Si(CH3)(OH)2–OSiH3 + H3O⁺(aq) (Si–O acid hydrolysis, low-k OSG cluster model) (4 extra explicit H2O, [etchant] = 1 M, associative pathway) was studied in LC-ωPBE-D3(BJ)/SMD//B3LYP-D4 (remark: this method missed its lab check; in ωB97M-V/SMD it lies below a neighboring minimum, so is no barrier from that side; probably too high, as the hydronium must stay beside the bond), where its free energy of TS1 with respect to the isolated reactants at 25 °C (Si–O formation with 2 H transfers) equals 78.2 kJ/mol. the Si–O bond-breaking reaction between H2O and the organosilicate low-k model compound Si(CH3)(OH)2-OH in the aqueous phase (pure water, 3 explicit water molecules added, via the associative pathway) was studied in PBE0-D3(BJ)/SMD//B3LYP-D4 (remark: this method missed its lab check; in ωB97M-V/SMD it lies below a neighboring minimum, so is no barrier from that side), where its free energy of TS1 with respect to the isolated reactants at 25 °C (Si–O formation with 2 H transfers) equals 104.3 kJ/mol and its G_rel of the second TS (Si–O bond rupture with 2 H transfers, 25 °C, isolated reactants = 0) equals 104.1 kJ/mol. Within ωB97M-V/SMD//B3LYP-D4, the aqueous reaction SiF3-NHSiH3 + HF2⁻ (Si–N scission, SiN_x cluster model) (6 extra explicit H2O, [etchant] = 1 M, associative pathway) (remark: this method missed its lab check; in ωB97M-V/SMD it lies below a neighboring minimum, so is no barrier from that side; the vibrations don't confirm a saddle) is found to have an activation free energy from the separated reactants to the first transition state (Si–O bond formation) at 25 °C of 30.0 kJ/mol. Within LC-ωPBE-D3(BJ)/SMD//B3LYP-D4, aqueous H3PO4 etching of the Si–O bond of Si(OH)3-OCH3 (cluster model of deposited SiO2) (3 extra explicit H2O, [etchant] = 1 M, associative pathway) (remark: this method missed its lab check; in ωB97M-V/SMD it lies below a neighboring minimum, so is no barrier from that side) is found to have an activation free energy from the separated reactants to the first transition state (Si–O bond formation) at 25 °C of 51.9 kJ/mol and a G(TS3, Si-O breaking) − ΣG(isolated reactants) at 25 °C of 50.1 kJ/mol. the aqueous cleavage of the Ge-Si bond of GeH(OH)2-SiH3 (a cluster model of SiGe) by water (helped by NH3) (3 further explicit waters, etchant at 1 mol/L, associative path) was studied in PBE0-D3(BJ)/SMD//B3LYP-D4 (remark: this method missed its lab check; in ωB97M-V/SMD it lies below a neighboring minimum, so is no barrier from that side), where its G_rel of the Ge–O bond-forming, H-transfer transition state TS1 (25 °C, zero at separated reactants) equals 43.2 kJ/mol. aq. Br2 oxidation of InCl2(H2O)-PH2 (In-P bond, InP cluster model) (with 3 extra water molecules treated explicitly, 1 mol L⁻¹ etchant, oxidation via a multistep mechanism) was studied in ωB97M-V/SMD//B3LYP-D4 (remark: this method missed its lab check; no saddle was found, so a constrained structure stands in for it; includes the metal's uptake of water; the metal may hold too few waters), where its relative Gibbs free energy of TS1 vs. separated reactants (P–Br formation with Br–Br cleavage, 25 °C) equals 17.8 kJ/mol. Within r²SCAN-D4/SMD//B3LYP-D4, neutral aqueous hydrolysis of Si(CH3)2(NH2)–NHSiH3 (a cluster mimicking SiCN) at the Si–N bond (pure water, 3 explicit water molecules added, via the associative pathway) (remark: this method missed its lab check; no saddle was found, so a constrained structure stands in for it) is found to have an activation free energy from the separated reactants to the first transition state (Si–O bond formation) at 25 °C of 73.9 kJ/mol. Within PBE0-D3(BJ)/SMD//B3LYP-D4, HF2⁻-induced cleavage of the Sn-O bond in the Sn(CH3)(OH)2-OSn(OH)2CH3 cluster model of a tin-oxo resist, in aqueous solution (3 additional explicit H₂O, etchant at 1 mol L⁻¹, path starting with binding of the new group at the metal center) (remark: this method missed its lab check; in ωB97M-V/SMD it lies below a neighboring minimum, so is no barrier from that side; includes the metal's uptake of water; the metal may hold too few waters; forms with a further bridge, which can be much lower, were left out) is found to have a G_rel of the Sn–F bond-forming, H-transfer transition state TS1 (25 °C, zero at separated reactants) of 14.0 kJ/mol. scission of the Si–P linkage in SiF3–PH2 (cluster representing Si:P) by the HF2⁻ anion in water (3 extra explicit H2O, [etchant] = 1 M, associative pathway) was studied in PBE0-D3(BJ)/SMD//B3LYP-D4 (remark: this method missed its lab check; no saddle was found, so a constrained structure stands in for it; in ωB97M-V/SMD it lies below a neighboring minimum, so is no barrier from that side), where its activation free energy from the separated reactants to the first transition state (Si–F bond formation) at 25 °C equals 32.2 kJ/mol. Within LC-ωPBE-D3(BJ)/SMD//B3LYP-D4, aq. Br2 oxidation of AlCl2(H2O)-PH2 (Al-P bond, AlP cluster model) (with 3 extra water molecules treated explicitly, 1 mol L⁻¹ etchant, oxidation via a multistep mechanism) (remark: this method missed its lab check; no saddle was found, so a constrained structure stands in for it; includes the metal's uptake of water; the metal may hold too few waters) is found to have a relative Gibbs free energy of TS1 vs. separated reactants (P–Br formation with Br–Br cleavage, 25 °C) of -3.4 kJ/mol. Within PBE0-D3(BJ)/SMD//B3LYP-D4, the SiF3-SiF3 silicon cluster model with its Si-Si bond oxidized by H2O2 in aqueous solution (with 3 extra water molecules treated explicitly, 1 mol L⁻¹ etchant, oxidation via a multistep mechanism) (remark: this method missed its lab check; in ωB97M-V/SMD it lies below a neighboring minimum, so is no barrier from that side) is found to have an activation free energy from the separated reactants to the first transition state (Si–O bond formation) at 25 °C of 13.0 kJ/mol, a Gibbs energy of the second transition state relative to the separated reactants (25 °C) of 12.5 kJ/mol and a free energy of transition state TS4 relative to the separated reactants, Si-O formation with transfer of one H, 25 °C of -5.4 kJ/mol. the aqueous cleavage of the Si-N bond of SiCl(OH)2-NHSiH3 (a cluster model of nitride with leftover Cl) by HF with H3PO4 (3 extra explicit H2O, [preassociated etchant] = 1 M, associative mechanism) was studied in LC-ωPBE-D3(BJ)/SMD//B3LYP-D4 (remark: this method missed its lab check; in ωB97M-V/SMD it lies below a neighboring minimum, so is no barrier from that side), where its G_rel of the Si–O bond-forming, H-transfer transition state TS1 (25 °C, zero at separated reactants) equals 39.2 kJ/mol and its G(TS2) − G(separated reactants) for H transfer at 25 °C equals 42.1 kJ/mol.